Formula  Symmetry  Case  Method  Result
Co-Ni-Cu compound Co₂NiCu  #160  +0.8% equibiaxial strain in (101̄0)  AM05  density of states within about 0.2 eV of the Fermi level 0.891 states/eV per atom; mean Fermi velocity 3.209 10⁵ m/s; spin polarisation near the Fermi level -59.41 %; largest spin moment on one atom 1.580 μB
Hf-Mo-Sn compound Hf₃Mo₃Sn₂  #155  +1.2% equibiaxial strain in (112̄0)  r²SCAN  density of states within about 0.2 eV of the Fermi level 0.934 states/eV per atom; energy relative to the unstrained cell 3.414 meV/atom; mean in-plane stress, positive in tension 2.391 GPa